Computed values

CoPt$_8$ (No. 139), (100) surface plane, 4.1 Å thick film
functional: HSE06 hybrid DFT
remark: doubtful
spin polarization near the Fermi level: -36.83 %

AlCCrTa (No. 186), (10$\bar{1}$0) surface plane, 5.1 Å thick film
functional: AM05
remark: doubtful
spin polarization near the Fermi level: 5.62 %

Co$_2$GeMn (No. 225)
functional: DFT-LDA
remark: doubtful: the average over energy may be far from the value at the Fermi level itself, and can even change the other way
spin polarization near the Fermi level: 25.62 %

CeMg$_2$Si$_2$ (No. 123), substitutional Sr on the Ce site (Sr$_{Ce}$), doped with 16.7% strontium
functional: DFT (PBEsol)
remark: doubtful
spin polarization near the Fermi level: 44.18 %
net spin magnetisation per cell: 3.425 μ_B

CuGe$_2$MnSr (No. 119), (100) surface plane, 6.3 Å thick film
functional: DFT (PBEsol)
remark: doubtful
spin polarization near the Fermi level: -13.80 %

HfTiMn4 (F-43m), neutral Mn-on-Hf antisite, 24-atom cell
functional: r2SCAN meta-GGA
remark: doubtful
spin polarization near the Fermi level: 39.79 %

AgCo$_3$ (No. 187), substitutional Zn on the Ag site (Zn$_{Ag}$), substitution level 1/9
functional: r2SCAN+rVV10
spin polarization near the Fermi level: -68.12 %

HgIrCl6 (C2), sheet, 1 layer
functional: BEEF-vdW
spin polarization near the Fermi level: -82.61 %
largest atomic spin magnetic moment: 0.571 μ_B

AgMg$_4$Sc$_3$ (No. 123), substitutional Ti on the Sc site (Ti$_{Sc}$) (14-fold site), substitution level 1/12
functional: HSE06 hybrid DFT
spin polarization near the Fermi level: 7.79 %
net spin magnetisation per cell: 2.019 μ_B
largest atomic spin magnetic moment: 1.820 μ_B

Fe4Pd3Ni (C2/m), (010) surface, 6.8 Å film
functional: HSE06 hybrid DFT
remark: doubtful
spin polarization near the Fermi level: -26.78 %

Fe$_3$Mn (No. 139), (100) surface plane, 3.4 Å thick film
functional: DFT (PBEsol)
spin polarization near the Fermi level: -39.43 %

MnZnSnO4 (Imma), Pb substituting for Sn, 1 in 4
functional: r2SCAN meta-GGA
remark: doubtful: the cell may not be fully relaxed
spin polarization near the Fermi level: 1.47 %
net spin magnetisation per cell: 0.165 μ_B
largest atomic spin magnetic moment: 4.119 μ_B

CoFe$_2$MnNi$_2$ (No. 123), (110) surface plane, 6.9 Å thick film
functional: SOGGA
spin polarization near the Fermi level: -44.32 %
largest atomic spin magnetic moment: 3.832 μ_B

ordered CoNiGe$_{0.5}$Si$_{1.5}$ (No. 42), (110) surface plane, 4.4 Å thick film
functional: r2SCAN meta-GGA
remark: doubtful
spin polarization near the Fermi level: -34.50 %

UCoAs2 (P4/nmm)
functional: DFT (PBEsol)
spin polarization near the Fermi level: 46.22 %
largest atomic spin magnetic moment: 1.055 μ_B

S$_8$Ta$_2$VW (No. 187)
functional: r2SCAN-L
spin polarization near the Fermi level: -15.96 %
largest atomic spin magnetic moment: 0.969 μ_B